compound	space group	system	functional	remark	principal ¹⁷O hyperfine value (smallest in size) [MHz]	principal ¹⁷O hyperfine value (middle in size) [MHz]	principal ¹⁷O hyperfine value (largest in size) [MHz]	core-polarization part of the isotropic ¹⁷O hyperfine coupling [MHz]
alpha-alumina	No. 167	vacancy–Hf defect pair (Vac_Al–Hf_Al), charge +1, spin 3/2, about C1 symmetry, nucleus: O with 4 Al at 1.88 to 2.05 Å, 5.12 Å from the atom with the most spin	HSE06	the ground state is unsure	0.62	0.69	-33.3	9.41